compound	symmetry	theory	result
orthorhombic Zr₂AlAs	#38	DFT (r2SCAN)	imaginary part of the interband dielectric function at 3 eV 12; imaginary part of the interband dielectric function at 5 eV 10
hexagonal KPuO₂	#194	r2SCAN shifted to the HSE06 gap	refractive index extrapolated to infinite wavelength 2.20; optical dielectric constant 4.83; index of refraction n for 589 nm light 2.78; double refraction at long wavelengths 0.391; Δn at 589 nm 1.439; photon energy hν at the 1 per micron onset of direct absorption 1.63 eV